Relaxed structures from a DFT study of Ta at the coincidence interface of Mo(110) with two sheets of graphene

They can include metastable forms and reference structures, such as a clean host or a free molecule. Learned potentials proposed many of the starting structures, and made any amorphous part.

A periodic cell (C88Mo95Ta), relaxed in r2SCAN+rVV10 with the first 60 atoms held:
184
Lattice="1.8149 10.2666 0 -9.9819 5.1333 0 1.5356 -0.8638 19.158" pbc="T T T"
C -5.473 10.73 13.515
C -4.086 11.024 13.556
C -4.894 8.398 13.664
C -3.52 8.694 13.7
C -5.863 9.403 13.68
C -3.122 10.023 13.72
C -6.438 11.729 13.681
C -6.036 13.057 13.738
C -4.665 13.352 13.743
C -3.699 12.345 13.768
C -5.284 7.086 13.942
C -6.088 4.4 14.004
C 2.191 6.304 14.019
C -2.564 7.698 13.98
C -7.204 9.109 14.049
C -6.99 14.052 14.034
C -4.173 2.376 14.132
C -4.732 4.732 14.127
C -8.411 5.111 14.133
C -7.046 5.419 14.098
C -4.325 6.07 14.054
C -2.96 6.374 14.087
C -6.639 6.76 14.107
C -1.772 10.313 14.091
C 1.794 4.966 14.169
C 1.209 7.289 14.19
C -7.604 7.77 14.231
C -1.184 7.99 14.183
C 1.611 8.627 14.218
C -0.783 9.33 14.216
C 0.599 0.989 14.321
C -1.795 1.696 14.327
C 0.995 2.318 14.279
C -3.769 3.719 14.279
C -2.386 4.034 14.284
C 0.403 4.657 14.289
C -1.989 5.363 14.285
C -0.193 6.996 14.263
C 0.618 9.624 14.3
C -1.373 11.651 14.26
C -0.797 0.695 14.408
C -1.396 3.029 14.396
C 0.005 3.324 14.389
C -0.593 5.658 14.356
Mo -6.158 7.075 16.447
Mo 1.085 1.962 16.542
Mo -7.962 4.524 16.469
Mo -5.227 4.489 16.457
Mo -2.489 4.467 16.54
Mo -3.43 7.044 16.461
Mo 2.043 7.047 16.482
Mo -0.707 7.073 16.534
Mo -7.042 9.609 16.457
Mo -4.327 9.641 16.536
Mo -1.64 9.649 16.503
Mo 1.114 9.608 16.546
Mo -5.235 12.199 16.531
Mo -2.529 12.222 16.48
Mo -1.604 1.899 16.568
Mo 0.206 4.518 16.552
Mo -0.41 2.796 1.739
Mo -9.491 5.362 1.739
Mo -6.777 5.371 1.729
Mo -4.055 5.37 1.739
Mo -1.319 5.366 1.75
Mo -7.677 7.93 1.727
Mo -4.959 7.937 1.736
Mo -2.227 7.927 1.749
Mo 0.492 7.932 1.744
Mo -8.582 10.501 1.737
Mo -5.867 10.499 1.73
Mo -3.14 10.494 1.744
Mo -0.42 10.499 1.749
Mo -6.771 13.066 1.731
Mo -4.054 13.066 1.736
Mo -3.143 2.799 1.753
Mo -1.325 1.515 3.976
Mo -7.675 4.084 3.956
Mo -4.952 4.092 3.959
Mo -2.227 4.085 3.97
Mo 0.487 4.082 3.967
Mo -8.588 6.65 3.96
Mo -5.864 6.656 3.954
Mo -3.13 6.65 3.973
Mo -0.412 6.651 3.975
Mo -6.775 9.22 3.956
Mo -4.042 9.216 3.957
Mo -1.316 9.211 3.973
Mo 1.399 9.219 3.965
Mo -7.682 11.788 3.964
Mo -4.95 11.784 3.953
Mo -2.229 11.786 3.965
Mo -5.861 10.503 6.137
Mo 0.504 0.23 6.191
Mo -3.128 2.821 6.197
Mo -0.418 2.795 6.206
Mo -6.771 5.371 6.174
Mo -4.051 5.374 6.184
Mo -1.338 5.365 6.222
Mo 1.376 5.363 6.189
Mo -7.696 7.925 6.178
Mo -4.95 7.934 6.154
Mo -2.227 7.928 6.21
Mo 0.493 7.94 6.232
Mo -3.106 10.509 6.184
Mo -0.39 10.505 6.207
Mo -6.771 13.072 6.157
Mo -4.027 13.084 6.168
Mo -1.324 1.522 8.313
Mo -7.672 4.112 8.33
Mo -4.928 4.08 8.349
Mo -2.222 4.082 8.342
Mo -5.869 6.644 8.317
Mo -6.768 9.195 8.302
Mo -4.084 9.261 8.322
Mo -7.638 11.748 8.335
Mo -4.951 11.825 8.298
Mo 0.487 4.093 8.404
Mo -0.388 6.627 8.435
Mo -8.598 6.671 8.385
Mo -3.143 6.673 8.404
Mo 1.427 9.183 8.418
Mo -2.219 11.786 8.387
Ta -1.318 9.23 8.486
C -6.523 10.378 10.449
C -5.119 10.67 10.435
C -5.925 8.043 10.462
C -4.526 8.339 10.53
C -6.922 9.044 10.547
C -4.718 12.003 10.527
C -5.717 13.006 10.475
C -7.134 4.077 10.582
C -5.73 4.369 10.634
C -5.329 5.709 10.621
C 1.092 5.932 10.62
C -6.324 6.705 10.575
C -4.13 9.666 10.562
C -2.743 9.982 10.6
C -7.509 11.385 10.583
C -3.323 12.312 10.615
C -7.115 12.716 10.56
C -8.123 5.072 10.721
C -7.723 6.41 10.703
C 0.131 6.945 10.748
C -3.55 7.326 10.693
C -2.18 7.634 10.739
C -8.311 8.732 10.678
C -4.741 3.385 10.769
C 0.69 4.59 10.792
C -3.941 6 10.774
C 0.534 8.29 10.801
C 1.9 8.595 10.782
C -1.783 8.975 10.797
C -2.334 11.325 10.755
C 1.275 2.262 10.867
C -1.223 6.611 10.866
C 2.299 9.916 10.942
C -0.425 9.303 10.953
C -3.388 3.676 11.124
C -2.986 5.001 11.082
C -1.617 5.3 11.138
C -0.469 0.641 11.242
C -0.069 1.972 11.241
C -0.65 4.294 11.159
C -0.032 10.614 11.232
C -1.001 11.619 11.171
C -2.428 2.678 11.339
C -1.038 2.974 11.37
Mo -6.163 3.216 18.648
Mo -7.048 5.78 18.64
Mo -4.33 5.791 18.636
Mo -5.221 8.354 18.642
Mo 0.214 0.648 18.71
Mo -3.446 3.212 18.681
Mo -0.698 3.218 18.719
Mo 2.049 3.226 18.674
Mo -1.607 5.786 18.701
Mo 1.135 5.793 18.676
Mo -2.511 8.339 18.672
Mo 0.207 8.346 18.683
Mo 2.924 8.355 18.673
Mo -6.142 10.93 18.652
Mo -3.432 10.904 18.664
Mo -0.721 10.904 18.689

A periodic cell (C88Mo95Ta), relaxed in r2SCAN+rVV10 with the first 60 atoms held:
184
Lattice="1.8149 10.2666 0 -9.9819 5.1333 0 1.5356 -0.8638 19.158" pbc="T T T"
C -5.473 10.73 13.515
C -4.086 11.024 13.556
C -4.894 8.398 13.664
C -3.52 8.694 13.7
C -5.863 9.403 13.68
C -3.122 10.023 13.72
C -6.438 11.729 13.681
C -6.036 13.057 13.738
C -4.665 13.352 13.743
C -3.699 12.345 13.768
C -5.284 7.086 13.942
C -6.088 4.4 14.004
C 2.191 6.304 14.019
C -2.564 7.698 13.98
C -7.204 9.109 14.049
C -6.99 14.052 14.034
C -4.173 2.376 14.132
C -4.732 4.732 14.127
C -8.411 5.111 14.133
C -7.046 5.419 14.098
C -4.325 6.07 14.054
C -2.96 6.374 14.087
C -6.639 6.76 14.107
C -1.772 10.313 14.091
C 1.794 4.966 14.169
C 1.209 7.289 14.19
C -7.604 7.77 14.231
C -1.184 7.99 14.183
C 1.611 8.627 14.218
C -0.783 9.33 14.216
C 0.599 0.989 14.321
C -1.795 1.696 14.327
C 0.995 2.318 14.279
C -3.769 3.719 14.279
C -2.386 4.034 14.284
C 0.403 4.657 14.289
C -1.989 5.363 14.285
C -0.193 6.996 14.263
C 0.618 9.624 14.3
C -1.373 11.651 14.26
C -0.797 0.695 14.408
C -1.396 3.029 14.396
C 0.005 3.324 14.389
C -0.593 5.658 14.356
Mo -6.158 7.075 16.447
Mo 1.085 1.962 16.542
Mo -7.962 4.524 16.469
Mo -5.227 4.489 16.457
Mo -2.489 4.467 16.54
Mo -3.43 7.044 16.461
Mo 2.043 7.047 16.482
Mo -0.707 7.073 16.534
Mo -7.042 9.609 16.457
Mo -4.327 9.641 16.536
Mo -1.64 9.649 16.503
Mo 1.114 9.608 16.546
Mo -5.235 12.199 16.531
Mo -2.529 12.222 16.48
Mo -1.604 1.899 16.568
Mo 0.206 4.518 16.552
Mo -0.414 2.796 1.749
Mo -9.492 5.364 1.741
Mo -6.781 5.371 1.735
Mo -7.677 7.928 1.735
Mo -4.964 7.933 1.738
Mo 0.49 7.933 1.743
Mo -8.59 10.5 1.745
Mo -5.872 10.5 1.734
Mo -3.145 10.492 1.743
Mo -6.773 13.065 1.735
Mo -4.051 13.065 1.744
Mo -3.143 2.8 1.762
Mo -4.056 5.369 1.75
Mo -1.324 5.362 1.76
Mo -2.228 7.922 1.756
Mo -0.425 10.503 1.755
Mo -1.321 1.52 3.983
Mo -7.68 4.087 3.96
Mo -4.957 4.093 3.969
Mo -2.229 4.083 3.99
Mo 0.487 4.08 3.976
Mo -5.861 6.646 3.973
Mo -3.141 6.643 3.98
Mo -0.425 6.643 3.992
Mo -8.597 6.653 3.977
Mo -6.779 9.214 3.959
Mo -4.044 9.215 3.959
Mo -1.322 9.212 3.975
Mo 1.389 9.219 3.969
Mo -7.69 11.789 3.967
Mo -4.952 11.784 3.957
Mo -2.227 11.791 3.98
Mo -5.869 10.502 6.138
Mo 0.499 0.227 6.202
Mo -3.142 2.811 6.218
Mo -4.01 5.345 6.243
Mo -6.777 5.369 6.186
Mo -1.33 5.368 6.245
Mo 1.379 5.368 6.192
Mo -7.702 7.925 6.186
Mo -4.957 7.928 6.157
Mo -2.231 7.931 6.211
Mo 0.49 7.951 6.225
Mo -3.12 10.505 6.176
Mo -0.402 10.5 6.211
Mo -6.773 13.078 6.163
Mo -4.04 13.085 6.175
Mo -0.461 2.812 6.263
Mo -1.306 1.469 8.324
Mo -5.881 6.65 8.327
Mo -6.755 9.205 8.309
Mo -4.08 9.266 8.309
Mo -7.651 11.766 8.335
Mo -4.964 11.825 8.295
Mo -7.707 4.114 8.356
Mo -4.984 4.07 8.358
Mo 0.541 4.096 8.401
Mo -8.596 6.664 8.407
Mo -3.173 6.688 8.408
Mo -0.421 6.665 8.401
Mo -1.347 9.219 8.397
Mo 1.383 9.182 8.39
Mo -2.214 11.759 8.353
Ta -2.2 4.072 8.812
C -6.509 10.419 10.448
C -5.109 10.713 10.441
C -5.911 8.085 10.473
C -4.516 8.387 10.531
C -4.116 9.709 10.546
C -4.716 12.044 10.527
C -5.71 13.05 10.514
C -7.133 4.118 10.62
C -5.733 4.413 10.635
C -5.329 5.755 10.611
C 1.116 5.977 10.603
C -6.318 6.748 10.592
C -6.903 9.085 10.555
C -2.729 10.021 10.553
C -7.491 11.428 10.591
C -3.322 12.351 10.573
C -7.102 12.762 10.608
C -4.752 3.426 10.709
C 0.72 4.631 10.713
C -3.941 6.057 10.716
C -7.71 6.448 10.737
C -3.537 7.377 10.67
C -2.164 7.681 10.702
C -8.288 8.767 10.651
C -1.756 9.018 10.719
C -2.331 11.362 10.708
C -8.115 5.112 10.79
C -1.201 6.666 10.792
C 0.156 6.99 10.752
C 1.291 2.301 10.859
C 0.559 8.324 10.889
C 1.919 8.632 10.879
C -3.377 3.72 10.966
C -0.642 4.323 10.952
C -2.978 5.049 10.955
C -1.606 5.338 10.962
C -0.404 9.336 10.953
C 2.32 9.951 11.057
C -0.99 11.647 11.079
C -0.054 2.007 11.207
C -2.411 2.716 11.159
C -1.03 3.007 11.213
C -0.022 10.651 11.211
C -0.454 0.678 11.278
Mo -7.05 5.779 18.645
Mo -4.33 5.79 18.641
Mo -5.225 8.352 18.645
Mo 0.212 0.649 18.713
Mo -6.161 3.218 18.651
Mo -3.446 3.212 18.685
Mo -0.699 3.217 18.724
Mo 2.047 3.225 18.677
Mo -1.609 5.784 18.704
Mo 1.134 5.792 18.678
Mo -2.511 8.338 18.677
Mo 0.205 8.345 18.682
Mo 2.922 8.356 18.678
Mo -6.142 10.931 18.652
Mo -3.435 10.903 18.664
Mo -0.722 10.905 18.69

A periodic cell (C88Mo95Ta), relaxed in r2SCAN+rVV10 with the first 60 atoms held:
184
Lattice="1.8149 10.2666 0 -9.9819 5.1333 0 1.5356 -0.8638 19.158" pbc="T T T"
C -5.473 10.73 13.515
C -4.086 11.024 13.556
C -4.894 8.398 13.664
C -3.52 8.694 13.7
C -5.863 9.403 13.68
C -3.122 10.023 13.72
C -6.438 11.729 13.681
C -6.036 13.057 13.738
C -4.665 13.352 13.743
C -3.699 12.345 13.768
C -5.284 7.086 13.942
C -6.088 4.4 14.004
C 2.191 6.304 14.019
C -2.564 7.698 13.98
C -7.204 9.109 14.049
C -6.99 14.052 14.034
C -4.173 2.376 14.132
C -4.732 4.732 14.127
C -8.411 5.111 14.133
C -7.046 5.419 14.098
C -4.325 6.07 14.054
C -2.96 6.374 14.087
C -6.639 6.76 14.107
C -1.772 10.313 14.091
C 1.794 4.966 14.169
C 1.209 7.289 14.19
C -7.604 7.77 14.231
C -1.184 7.99 14.183
C 1.611 8.627 14.218
C -0.783 9.33 14.216
C 0.599 0.989 14.321
C -1.795 1.696 14.327
C 0.995 2.318 14.279
C -3.769 3.719 14.279
C -2.386 4.034 14.284
C 0.403 4.657 14.289
C -1.989 5.363 14.285
C -0.193 6.996 14.263
C 0.618 9.624 14.3
C -1.373 11.651 14.26
C -0.797 0.695 14.408
C -1.396 3.029 14.396
C 0.005 3.324 14.389
C -0.593 5.658 14.356
Mo -6.158 7.075 16.447
Mo 1.085 1.962 16.542
Mo -7.962 4.524 16.469
Mo -5.227 4.489 16.457
Mo -2.489 4.467 16.54
Mo -3.43 7.044 16.461
Mo 2.043 7.047 16.482
Mo -0.707 7.073 16.534
Mo -7.042 9.609 16.457
Mo -4.327 9.641 16.536
Mo -1.64 9.649 16.503
Mo 1.114 9.608 16.546
Mo -5.235 12.199 16.531
Mo -2.529 12.222 16.48
Mo -1.604 1.899 16.568
Mo 0.206 4.518 16.552
Mo -0.412 2.794 1.745
Mo -9.492 5.362 1.741
Mo -6.779 5.37 1.73
Mo -4.058 5.37 1.742
Mo -7.679 7.929 1.731
Mo -4.963 7.936 1.734
Mo -2.231 7.924 1.746
Mo 0.49 7.93 1.746
Mo -8.586 10.499 1.742
Mo -5.872 10.498 1.734
Mo -3.143 10.493 1.744
Mo -0.422 10.497 1.746
Mo -6.774 13.066 1.73
Mo -4.056 13.064 1.737
Mo -3.143 2.799 1.753
Mo -1.32 5.364 1.75
Mo -1.323 1.518 3.977
Mo -7.68 4.083 3.958
Mo -4.958 4.089 3.958
Mo -2.23 4.085 3.971
Mo 0.487 4.083 3.97
Mo -8.586 6.648 3.965
Mo -3.135 6.645 3.97
Mo -5.87 6.654 3.959
Mo -0.42 6.651 3.977
Mo -6.776 9.215 3.957
Mo -4.044 9.211 3.958
Mo -1.317 9.212 3.975
Mo 1.395 9.219 3.967
Mo -7.688 11.785 3.971
Mo -4.959 11.784 3.952
Mo -2.228 11.784 3.963
Mo -5.865 10.504 6.139
Mo 0.496 0.225 6.199
Mo -3.133 2.815 6.193
Mo -0.426 2.783 6.21
Mo -6.774 5.372 6.18
Mo -4.05 5.375 6.183
Mo -1.333 5.359 6.237
Mo 1.375 5.365 6.192
Mo -7.708 7.928 6.2
Mo -4.954 7.931 6.155
Mo -2.228 7.924 6.211
Mo 0.491 7.938 6.229
Mo -3.121 10.508 6.165
Mo -0.401 10.494 6.204
Mo -6.774 13.076 6.163
Mo -4.033 13.084 6.165
Mo -1.335 1.511 8.315
Mo -7.683 4.113 8.344
Mo -4.931 4.071 8.335
Mo -5.857 6.648 8.323
Mo -6.754 9.202 8.323
Mo -4.065 9.251 8.3
Mo -7.641 11.754 8.337
Mo -4.949 11.826 8.293
Mo -2.251 4.079 8.356
Mo -8.588 6.648 8.414
Mo -3.143 6.672 8.409
Mo -0.417 6.66 8.439
Mo -1.344 9.244 8.389
Mo 1.39 9.186 8.409
Mo -2.221 11.762 8.364
Ta 0.48 4.089 8.515
C -6.503 10.454 10.449
C -5.1 10.749 10.443
C -5.906 8.12 10.477
C -4.507 8.42 10.532
C -4.107 9.744 10.534
C -2.717 10.06 10.531
C -4.701 12.079 10.523
C -5.699 13.084 10.485
C -7.117 4.153 10.594
C -5.715 4.447 10.631
C -5.315 5.788 10.639
C 1.113 6.003 10.642
C -6.308 6.781 10.597
C -6.901 9.12 10.58
C -7.488 11.462 10.588
C -3.305 12.39 10.582
C -7.094 12.793 10.57
C -4.723 3.463 10.745
C -8.105 5.15 10.747
C -7.707 6.487 10.73
C 0.153 7.022 10.748
C -3.529 7.406 10.686
C -2.159 7.709 10.714
C -1.751 9.05 10.69
C -2.314 11.402 10.702
C -3.924 6.08 10.773
C 0.562 8.361 10.799
C 1.924 8.672 10.799
C -8.279 8.813 10.793
C 1.297 2.343 10.934
C 0.725 4.671 10.901
C -1.203 6.691 10.861
C -0.396 9.382 10.867
C 0.508 -0.275 10.976
C -2.792 1.429 11.104
C -3.368 3.753 11.095
C -2.966 5.081 11.071
C -1.599 5.379 11.144
C -0.629 4.374 11.205
C -0.01 10.691 11.164
C -0.448 0.716 11.255
C -0.049 2.047 11.3
C -2.409 2.753 11.31
C -1.022 3.048 11.401
Mo -6.163 3.217 18.649
Mo -7.049 5.779 18.642
Mo -4.332 5.791 18.638
Mo -5.223 8.354 18.642
Mo 0.213 0.649 18.71
Mo -3.446 3.213 18.681
Mo -0.699 3.217 18.722
Mo 2.049 3.225 18.674
Mo -1.608 5.785 18.702
Mo 1.135 5.792 18.677
Mo -2.512 8.338 18.672
Mo 0.206 8.345 18.684
Mo 2.923 8.355 18.671
Mo -6.143 10.93 18.652
Mo -3.433 10.904 18.663
Mo -0.723 10.903 18.688

A periodic cell (C88Mo95Ta), relaxed in r2SCAN+rVV10 with the first 60 atoms held:
184
Lattice="1.8149 10.2666 0 -9.9819 5.1333 0 1.5356 -0.8638 19.158" pbc="T T T"
C -5.473 10.73 13.515
C -4.086 11.024 13.556
C -4.894 8.398 13.664
C -3.52 8.694 13.7
C -5.863 9.403 13.68
C -3.122 10.023 13.72
C -6.438 11.729 13.681
C -6.036 13.057 13.738
C -4.665 13.352 13.743
C -3.699 12.345 13.768
C -5.284 7.086 13.942
C -6.088 4.4 14.004
C 2.191 6.304 14.019
C -2.564 7.698 13.98
C -7.204 9.109 14.049
C -6.99 14.052 14.034
C -4.173 2.376 14.132
C -4.732 4.732 14.127
C -8.411 5.111 14.133
C -7.046 5.419 14.098
C -4.325 6.07 14.054
C -2.96 6.374 14.087
C -6.639 6.76 14.107
C -1.772 10.313 14.091
C 1.794 4.966 14.169
C 1.209 7.289 14.19
C -7.604 7.77 14.231
C -1.184 7.99 14.183
C 1.611 8.627 14.218
C -0.783 9.33 14.216
C 0.599 0.989 14.321
C -1.795 1.696 14.327
C 0.995 2.318 14.279
C -3.769 3.719 14.279
C -2.386 4.034 14.284
C 0.403 4.657 14.289
C -1.989 5.363 14.285
C -0.193 6.996 14.263
C 0.618 9.624 14.3
C -1.373 11.651 14.26
C -0.797 0.695 14.408
C -1.396 3.029 14.396
C 0.005 3.324 14.389
C -0.593 5.658 14.356
Mo -6.158 7.075 16.447
Mo 1.085 1.962 16.542
Mo -7.962 4.524 16.469
Mo -5.227 4.489 16.457
Mo -2.489 4.467 16.54
Mo -3.43 7.044 16.461
Mo 2.043 7.047 16.482
Mo -0.707 7.073 16.534
Mo -7.042 9.609 16.457
Mo -4.327 9.641 16.536
Mo -1.64 9.649 16.503
Mo 1.114 9.608 16.546
Mo -5.235 12.199 16.531
Mo -2.529 12.222 16.48
Mo -1.604 1.899 16.568
Mo 0.206 4.518 16.552
Mo -9.494 5.361 1.747
Mo -6.778 5.368 1.737
Mo -4.057 5.365 1.746
Mo -7.684 7.929 1.737
Mo -4.962 7.935 1.738
Mo -2.229 7.924 1.748
Mo -8.583 10.499 1.74
Mo -5.866 10.495 1.735
Mo -6.773 13.067 1.739
Mo -4.058 13.066 1.745
Mo -3.143 2.796 1.76
Mo -0.415 2.792 1.755
Mo -1.317 5.358 1.757
Mo 0.488 7.935 1.754
Mo -3.137 10.492 1.752
Mo -0.419 10.499 1.763
Mo -1.325 1.513 3.997
Mo -7.69 4.09 3.977
Mo -4.948 4.08 3.976
Mo -2.233 4.077 3.985
Mo 0.482 4.075 3.986
Mo -8.591 6.644 3.974
Mo -5.869 6.649 3.958
Mo -3.131 6.644 3.971
Mo -0.416 6.649 3.982
Mo -6.783 9.215 3.961
Mo -4.036 9.209 3.965
Mo -1.312 9.216 3.992
Mo 1.397 9.22 3.986
Mo -7.687 11.783 3.967
Mo -4.954 11.784 3.957
Mo -2.229 11.784 3.977
Mo -5.864 10.5 6.14
Mo -0.414 2.798 6.238
Mo -6.776 5.365 6.182
Mo -4.058 5.371 6.184
Mo -1.337 5.368 6.23
Mo 1.379 5.368 6.199
Mo -7.689 7.921 6.182
Mo -4.956 7.924 6.154
Mo -2.224 7.912 6.224
Mo 0.495 7.931 6.229
Mo -3.118 10.502 6.175
Mo -0.405 10.496 6.245
Mo -6.776 13.069 6.167
Mo -4.032 13.078 6.176
Mo 0.442 0.257 6.27
Mo -3.089 2.786 6.258
Mo -7.667 4.098 8.332
Mo -2.264 4.115 8.338
Mo -5.839 6.633 8.335
Mo -6.753 9.194 8.311
Mo -4.071 9.242 8.309
Mo -7.65 11.748 8.346
Mo -4.964 11.803 8.292
Mo -4.946 4.076 8.372
Mo 0.481 4.112 8.383
Mo -0.405 6.632 8.424
Mo -8.545 6.685 8.375
Mo -3.146 6.685 8.392
Mo -1.317 9.194 8.39
Mo 1.426 9.178 8.43
Mo -2.272 11.762 8.363
Ta -1.336 1.541 8.899
C -5.09 10.549 10.426
C -5.889 7.919 10.49
C -4.492 8.209 10.524
C -4.103 9.543 10.54
C -2.722 9.857 10.536
C -6.489 10.254 10.482
C -4.696 11.884 10.523
C -5.69 12.883 10.485
C -7.096 3.954 10.586
C -8.081 4.945 10.648
C -7.676 6.288 10.65
C -6.281 6.586 10.598
C -8.27 8.619 10.627
C -6.88 8.926 10.561
C -7.475 11.259 10.621
C -3.307 12.195 10.598
C -7.078 12.582 10.6
C -5.7 4.252 10.659
C -5.291 5.587 10.672
C 1.13 5.817 10.69
C -8.653 7.275 10.746
C -1.756 8.852 10.713
C -2.332 11.204 10.668
C -4.715 3.265 10.755
C 0.732 4.478 10.799
C 0.164 6.825 10.831
C -3.522 7.204 10.751
C -2.157 7.509 10.777
C 1.931 8.458 10.774
C 2.334 9.778 10.786
C -3.918 5.884 10.882
C -1.197 6.502 10.946
C 0.565 8.156 10.863
C -0.401 9.166 10.852
C -0.97 11.505 10.943
C -0.446 0.52 11.003
C -0.044 1.847 10.998
C -0.005 10.497 11.007
C -2.389 2.561 11.133
C -3.364 3.566 11.065
C -0.614 4.188 11.118
C -2.961 4.887 11.13
C -1.01 2.852 11.165
C -1.585 5.186 11.181
Mo -7.049 5.779 18.646
Mo -4.333 5.789 18.643
Mo -5.221 8.354 18.643
Mo 0.213 0.648 18.713
Mo -6.164 3.216 18.652
Mo -3.445 3.211 18.684
Mo -0.698 3.217 18.725
Mo 2.048 3.223 18.675
Mo -1.608 5.782 18.707
Mo 1.136 5.791 18.675
Mo -2.511 8.338 18.672
Mo 0.207 8.345 18.686
Mo 2.924 8.355 18.678
Mo -6.143 10.93 18.659
Mo -3.431 10.905 18.669
Mo -0.72 10.903 18.694

A periodic cell (C88Mo95Ta), relaxed in r2SCAN+rVV10 with the first 60 atoms held:
184
Lattice="1.8149 10.2666 0 -9.9819 5.1333 0 1.5356 -0.8638 19.158" pbc="T T T"
C -5.473 10.73 13.515
C -4.086 11.024 13.556
C -4.894 8.398 13.664
C -3.52 8.694 13.7
C -5.863 9.403 13.68
C -3.122 10.023 13.72
C -6.438 11.729 13.681
C -6.036 13.057 13.738
C -4.665 13.352 13.743
C -3.699 12.345 13.768
C -5.284 7.086 13.942
C -6.088 4.4 14.004
C 2.191 6.304 14.019
C -2.564 7.698 13.98
C -7.204 9.109 14.049
C -6.99 14.052 14.034
C -4.173 2.376 14.132
C -4.732 4.732 14.127
C -8.411 5.111 14.133
C -7.046 5.419 14.098
C -4.325 6.07 14.054
C -2.96 6.374 14.087
C -6.639 6.76 14.107
C -1.772 10.313 14.091
C 1.794 4.966 14.169
C 1.209 7.289 14.19
C -7.604 7.77 14.231
C -1.184 7.99 14.183
C 1.611 8.627 14.218
C -0.783 9.33 14.216
C 0.599 0.989 14.321
C -1.795 1.696 14.327
C 0.995 2.318 14.279
C -3.769 3.719 14.279
C -2.386 4.034 14.284
C 0.403 4.657 14.289
C -1.989 5.363 14.285
C -0.193 6.996 14.263
C 0.618 9.624 14.3
C -1.373 11.651 14.26
C -0.797 0.695 14.408
C -1.396 3.029 14.396
C 0.005 3.324 14.389
C -0.593 5.658 14.356
Mo -6.158 7.075 16.447
Mo 1.085 1.962 16.542
Mo -7.962 4.524 16.469
Mo -5.227 4.489 16.457
Mo -2.489 4.467 16.54
Mo -3.43 7.044 16.461
Mo 2.043 7.047 16.482
Mo -0.707 7.073 16.534
Mo -7.042 9.609 16.457
Mo -4.327 9.641 16.536
Mo -1.64 9.649 16.503
Mo 1.114 9.608 16.546
Mo -5.235 12.199 16.531
Mo -2.529 12.222 16.48
Mo -1.604 1.899 16.568
Mo 0.206 4.518 16.552
Mo -0.415 2.794 1.742
Mo -9.495 5.36 1.737
Mo -6.78 5.367 1.734
Mo -4.058 5.37 1.738
Mo -1.322 5.362 1.748
Mo -7.681 7.927 1.728
Mo -4.967 7.936 1.735
Mo -2.231 7.925 1.746
Mo 0.487 7.931 1.743
Mo -8.586 10.498 1.74
Mo -5.873 10.498 1.732
Mo -3.145 10.491 1.746
Mo -0.424 10.497 1.746
Mo -6.777 13.065 1.734
Mo -4.058 13.064 1.741
Mo -3.149 2.798 1.752
Mo -1.328 1.514 3.972
Mo -7.688 4.085 3.958
Mo -4.962 4.08 3.965
Mo -2.234 4.082 3.97
Mo 0.485 4.082 3.968
Mo -8.592 6.649 3.965
Mo -3.14 6.641 3.967
Mo -0.42 6.648 3.975
Mo -5.872 6.651 3.955
Mo -6.781 9.22 3.962
Mo -4.045 9.21 3.955
Mo -1.323 9.207 3.976
Mo 1.389 9.221 3.97
Mo -7.692 11.79 3.965
Mo -4.961 11.782 3.953
Mo -2.229 11.777 3.965
Mo -5.876 10.496 6.138
Mo 0.494 0.228 6.203
Mo -3.129 2.81 6.192
Mo -0.423 2.785 6.214
Mo -6.778 5.371 6.18
Mo -4.051 5.376 6.184
Mo -1.34 5.36 6.221
Mo 1.359 5.361 6.194
Mo -7.708 7.921 6.186
Mo -4.961 7.926 6.155
Mo -2.231 7.921 6.206
Mo 0.482 7.939 6.229
Mo -3.13 10.505 6.172
Mo -0.405 10.498 6.212
Mo -6.777 13.069 6.17
Mo -4.034 13.085 6.158
Mo -1.329 1.508 8.331
Mo -4.924 4.069 8.335
Mo -2.23 4.062 8.342
Mo -5.875 6.647 8.311
Mo -6.787 9.211 8.299
Mo -4.061 9.193 8.314
Mo -7.672 11.771 8.347
Mo -7.684 4.123 8.367
Mo 0.479 4.11 8.416
Mo -3.134 6.634 8.394
Mo -8.605 6.677 8.402
Mo -0.414 6.661 8.42
Mo -1.351 9.238 8.397
Mo 1.394 9.198 8.408
Ta -4.953 11.801 8.376
Mo -2.227 11.76 8.381
C -6.53 10.587 10.448
C -5.936 8.248 10.473
C -4.537 8.554 10.528
C -6.934 9.243 10.542
C -4.139 9.88 10.543
C -2.744 10.184 10.544
C -5.727 13.21 10.52
C -7.148 4.281 10.607
C -5.747 4.576 10.617
C -5.346 5.918 10.628
C -6.338 6.908 10.589
C -5.135 10.884 10.571
C -7.522 11.587 10.595
C -4.735 12.205 10.633
C -3.339 12.514 10.557
C -7.126 12.923 10.573
C -4.752 3.592 10.704
C 1.085 6.13 10.65
C -3.952 6.212 10.747
C -7.736 6.613 10.745
C -3.556 7.539 10.661
C -2.186 7.838 10.738
C -8.319 8.934 10.722
C -1.78 9.174 10.716
C -2.339 11.524 10.694
C 0.683 4.791 10.834
C -8.134 5.278 10.775
C 0.125 7.144 10.762
C 0.534 8.485 10.81
C 1.895 8.799 10.812
C 1.268 2.469 10.924
C -1.231 6.819 10.881
C -0.424 9.503 10.885
C 0.482 -0.149 11.002
C -3.394 3.883 11.046
C -2.995 5.212 11.049
C -2.817 1.557 11.075
C -0.475 0.845 11.245
C -0.659 4.503 11.192
C -1.628 5.508 11.15
C -0.036 10.818 11.151
C -0.077 2.178 11.279
C -2.435 2.884 11.267
C -1.052 3.179 11.367
Mo -6.164 3.215 18.649
Mo -7.05 5.778 18.643
Mo -4.333 5.791 18.635
Mo -5.224 8.353 18.642
Mo 0.212 0.648 18.71
Mo -3.448 3.212 18.681
Mo -0.699 3.217 18.72
Mo 2.047 3.224 18.673
Mo -1.61 5.784 18.702
Mo 1.134 5.792 18.677
Mo -2.513 8.338 18.672
Mo 0.204 8.345 18.684
Mo 2.922 8.354 18.673
Mo -6.144 10.93 18.652
Mo -3.435 10.903 18.665
Mo -0.724 10.904 18.689
